Simulation summary

Mo3Si4 (I4/mmm, tetragonal) was studied in r2SCAN, where its depth of absorption at 30.4 nm by TDDFT equals 13.8 nm, its depth of absorption at 58.4 nm by TDDFT equals 12.1 nm, its reflectance at 30.4 nm by TDDFT equals 0.85 % and its reflectance at 58.4 nm by TDDFT equals 43.5 %.

RuBi12O20 (I23, cubic) was studied in r2SCAN, where its depth of absorption at 30.4 nm by TDDFT equals 15.9 nm, its depth of absorption at 58.4 nm by TDDFT equals 16.5 nm, its reflectance at 30.4 nm by TDDFT equals 0.60 % and its reflectance at 58.4 nm by TDDFT equals 4.5 %.

Within r2SCAN, RuU2C2 (I4/mmm, tetragonal) is found to have a depth of absorption at 30.4 nm by TDDFT of 15.8 nm, a depth of absorption at 58.4 nm by TDDFT of 6.5 nm, a reflectance at 30.4 nm by TDDFT of 2.83 % and a reflectance at 58.4 nm by TDDFT of 12.5 %.

LiBC4N4 (P-43m, cubic) was studied in r2SCAN, where its depth of absorption at 30.4 nm by TDDFT equals 35.1 nm, its depth of absorption at 58.4 nm by TDDFT equals 24.8 nm, its reflectance at 30.4 nm by TDDFT equals 0.26 % and its reflectance at 58.4 nm by TDDFT equals 2.5 %.

Within r2SCAN, MoZnBaF7 (P21/c, monoclinic) is found to have a depth of absorption at 30.4 nm by TDDFT of 15.4 nm, a depth of absorption at 58.4 nm by TDDFT of 6.3 nm, a reflectance at 30.4 nm by TDDFT of 0.77 % and a reflectance at 58.4 nm by TDDFT of 10.88 %.

FeAg2GeSe4 (Pmn21, orthorhombic) was studied in r2SCAN, where its depth of absorption at 30.4 nm by TDDFT equals 38.9 nm, its depth of absorption at 58.4 nm by TDDFT equals 18.9 nm, its reflectance at 30.4 nm by TDDFT equals 0.20 % and its reflectance at 58.4 nm by TDDFT equals 4.4 %.

Within r2SCAN, AlCdLi2 (Pmma, orthorhombic) is found to have a depth of absorption at 30.4 nm by TDDFT of 40.2 nm, a depth of absorption at 58.4 nm by TDDFT of 40.9 nm, a reflectance at 30.4 nm by TDDFT of 0.10 % and a reflectance at 58.4 nm by TDDFT of 0.72 %.

Heusler Ru2MnGa (Fm-3m) was studied in r2SCAN, where its depth of absorption at 30.4 nm by TDDFT equals 17.7 nm, its depth of absorption at 58.4 nm by TDDFT equals 7.0 nm, its reflectance at 30.4 nm by TDDFT equals 0.85 % and its reflectance at 58.4 nm by TDDFT equals 15.3 %.

Within r2SCAN, Hg2CuBS4 (I-4, tetragonal) is found to have a depth of absorption at 30.4 nm by TDDFT of 23.4 nm, a depth of absorption at 58.4 nm by TDDFT of 12.3 nm, a reflectance at 30.4 nm by TDDFT of 0.50 % and a reflectance at 58.4 nm by TDDFT of 7.6 %.

Within r2SCAN, ZrMoMn (Imma) is found to have a depth of absorption at 30.4 nm by TDDFT of 9.0 nm, a depth of absorption at 58.4 nm by TDDFT of 12.6 nm, a reflectance at 30.4 nm by TDDFT of 2.04 % and a reflectance at 58.4 nm by TDDFT of 10.0 %.

MoGdO5 (P21/c, monoclinic) was studied in r2SCAN, where its depth of absorption at 30.4 nm by TDDFT equals 16.3 nm, its depth of absorption at 58.4 nm by TDDFT equals 11.9 nm, its reflectance at 30.4 nm by TDDFT equals 0.96 % and its reflectance at 58.4 nm by TDDFT equals 3.76 %.

Within r2SCAN, TiSi (Fm-3m, cubic) is found to have a depth of absorption at 30.4 nm by TDDFT of 12.5 nm, a depth of absorption at 58.4 nm by TDDFT of 59.4 nm, a reflectance at 30.4 nm by TDDFT of 0.92 % and a reflectance at 58.4 nm by TDDFT of 7 %.

TcCr2S4 (C2/m, monoclinic) was studied in r2SCAN, where its depth of absorption at 30.4 nm by TDDFT equals 54.3 nm, its depth of absorption at 58.4 nm by TDDFT equals 7.9 nm, its reflectance at 30.4 nm by TDDFT equals 0.20 % and its reflectance at 58.4 nm by TDDFT equals 27.8 %.

Within r2SCAN, Si2BAs (I-42d, tetragonal) is found to have a depth of absorption at 30.4 nm by TDDFT of 109.8 nm, a depth of absorption at 58.4 nm by TDDFT of 43.4 nm, a reflectance at 30.4 nm by TDDFT of 0.24 % and a reflectance at 58.4 nm by TDDFT of 10.8 %.

Within r2SCAN, Ru2EuAs2 (I4/mmm, tetragonal) is found to have a depth of absorption at 30.4 nm by TDDFT of 22.5 nm, a depth of absorption at 58.4 nm by TDDFT of 12.0 nm, a reflectance at 30.4 nm by TDDFT of 0.70 % and a reflectance at 58.4 nm by TDDFT of 8.3 %.

Within r2SCAN, W2CuYO8 (P2/c, monoclinic) is found to have a depth of absorption at 30.4 nm by TDDFT of 14.5 nm, a depth of absorption at 58.4 nm by TDDFT of 9.0 nm, a reflectance at 30.4 nm by TDDFT of 1.35 % and a reflectance at 58.4 nm by TDDFT of 7.02 %.

Within r2SCAN, gamma AlTi is found to have a depth of absorption at 30.4 nm by TDDFT of 15.3 nm, a depth of absorption at 58.4 nm by TDDFT of 52.4 nm, a reflectance at 30.4 nm by TDDFT of 0.62 % and a reflectance at 58.4 nm by TDDFT of 4 %.

Within r2SCAN, Al2ScB6 (P6/mmm, hexagonal) is found to have a depth of absorption at 30.4 nm by TDDFT of 17.5 nm, a depth of absorption at 58.4 nm by TDDFT of 12.3 nm, a reflectance at 30.4 nm by TDDFT of 1.13 % and a reflectance at 58.4 nm by TDDFT of 30.6 %.

Within r2SCAN, Al2Si2O7 (C2/c) is found to have a depth of absorption at 30.4 nm by TDDFT of 20.9 nm, a depth of absorption at 58.4 nm by TDDFT of 5.7 nm, a reflectance at 30.4 nm by TDDFT of 0.92 % and a reflectance at 58.4 nm by TDDFT of 18.7 %.

RuNiLaSrO6 (Pc, monoclinic) was studied in r2SCAN, where its depth of absorption at 30.4 nm by TDDFT equals 14.5 nm, its depth of absorption at 58.4 nm by TDDFT equals 7.4 nm, its reflectance at 30.4 nm by TDDFT equals 2.08 % and its reflectance at 58.4 nm by TDDFT equals 8.3 %.

MnC6H2O4N2·2H2O (P-1, triclinic) was studied in r2SCAN, where its depth of absorption at 30.4 nm by TDDFT equals 22.3 nm, its depth of absorption at 58.4 nm by TDDFT equals 9.6 nm, its reflectance at 30.4 nm by TDDFT equals 0.74 % and its reflectance at 58.4 nm by TDDFT equals 6.68 %.

Mn7C3 (Pnma) was studied in r2SCAN, where its depth of absorption at 30.4 nm by TDDFT equals 23.3 nm, its depth of absorption at 58.4 nm by TDDFT equals 6.9 nm, its reflectance at 30.4 nm by TDDFT equals 0.65 % and its reflectance at 58.4 nm by TDDFT equals 18.1 %.

Within r2SCAN, double perovskite Ba2MnMoO6 (Fm-3m) is found to have a depth of absorption at 30.4 nm by TDDFT of 17.8 nm, a depth of absorption at 58.4 nm by TDDFT of 4.4 nm, a reflectance at 30.4 nm by TDDFT of 0.99 % and a reflectance at 58.4 nm by TDDFT of 18.67 %.

Within r2SCAN, Fe2Sc2Si2C (C2/m, monoclinic) is found to have a depth of absorption at 30.4 nm by TDDFT of 9.1 nm, a depth of absorption at 58.4 nm by TDDFT of 17.9 nm, a reflectance at 30.4 nm by TDDFT of 2.51 % and a reflectance at 58.4 nm by TDDFT of 8.3 %.